DFT results

Formula & Space group & System & Functional & Remark & Result \\
\hline
Zr$_2$VSb (zirconium vanadium antimonide) & P4/mmm & in the Zr$_2$NbSb lattice & r²SCAN & - & calculated band gap 0.00 eV \\
Ta$_2$Co$_2$GeSi & Pmc2$_1$ & - & MACE-MPA-0 (machine-learned potential) & - & volume 13.7 Å³/atom \\
W-Mo compound W$_5$Mo$_3$ & P4/mmm & - & r²SCAN & - & shear modulus (Hill average) 151.6 GPa; Young's modulus (Hill average) 389.7 GPa; elastic constant C11 539.9 GPa; elastic constant C12 182.3 GPa; elastic constant C13 185.2 GPa; elastic constant C33 538.2 GPa \\
PbSn4HgSe6 & P2/m & +2% biaxial strain in the (010) plane & HSE & - & calculated band gap 0.00 eV \\
Al-Pt compound AlPt & P4/mmm & - & GGA-PBEsol & - & density of states within about 0.2 eV of the Fermi level 0.332 states/eV per atom; mean Fermi velocity 10.12 10⁵ m/s \\
Cs$_2$RbTl$_3$I$_6$ (cesium rubidium thallium iodide) & C2/m & - & PET-OMAD-S (machine-learned potential) & - & shear modulus (Hill average) 5.60 GPa; Young's modulus (Hill average) 14.77 GPa; Poisson's ratio (Hill average) 0.320; longitudinal speed of sound in a polycrystal 2.025 km/s; transverse speed of sound in a polycrystal 1.043 km/s; elastic Debye temperature 96.76 K \\
PdAg2Cu3Sn6 & P3m1 & +1% uniaxial strain along [0001] & PET-OMAD-S (machine-learned potential) & - & volume 19.9 Å³/atom \\
Mo$_2$IrO$_6$ (molybdenum iridium oxide) & P$\bar{3}$m1 & - & r²SCAN & not the ground state & volume 9.9 Å³/atom \\